zinc-blende SiGe (F-43m), interstitial F next to interstitial O, an ordered alloy, charge 0, spin 1/2, about Cs symmetry, nucleus: Ge with 4 Si at 2.40 Å, 3.83 Å from the atom with the most spin by DFT-HSE06 (remark: this charge is never the stable one; sensitive to the k-mesh; the isotropic part lacks core polarization) → ⁷³Ge principal hyperfine coupling constant of smallest magnitude -10.8 MHz, principal HFCC A(⁷³Ge), intermediate in magnitude -11.2 MHz, ⁷³Ge A-tensor eigenvalue of largest magnitude -19.3 MHz
α-quartz GeO₂, Si_Ge–Al_Ge complex, charge 0, spin 1/2, about C1 symmetry, nucleus: Ge with 4 O at 1.72 to 1.75 Å, 3.96 Å from the atom with the most spin by DFT-HSE06 (remark: HSE06, which gave the structure, may spread the hole too far; the isotropic part lacks core polarization) → ⁷³Ge principal hyperfine coupling constant of smallest magnitude 3.44 MHz, principal HFCC A(⁷³Ge), intermediate in magnitude 3.74 MHz, ⁷³Ge A-tensor eigenvalue of largest magnitude 3.83 MHz